Computed values

compound	system	method	remark	result
α-cristobalite SiO2(101) with a single-silanol density of 4.9 nm⁻²	band of the bend of OH bonded to Hf and Si (one mode per cell) at the reacting site after the step Hf-O-H* + ZrCl4 → Hf-O-ZrCl3* + HCl (earlier: HfCl4 binds at O-H and loses Cl as HCl, then H2O replaces the grafted group's Cl with OH, releasing HCl (three times)), in-plane cell area of 1.6 nm²	PBEsol	such values missed their lab check in r2SCAN+rVV10; the product may have lower forms	vibrational frequency in the harmonic approximation 1058 cm⁻¹
H-covered Si(001)-2×1	band of the antisymmetric stretch of H bonded to Ge and Si (one mode per cell) at the reacting site after the step H* + H* → H2(g) (with both atoms from the first of two neighbouring top atoms that aren't dimerised (SiH-H and GeH-H); each site atom also has an outer H), 2.4 nm² cell	r2SCAN+rVV10	the product may have lower forms	vibrational frequency in the harmonic approximation 1487 cm⁻¹; ν̃_harm with H replaced by ²H 1053 cm⁻¹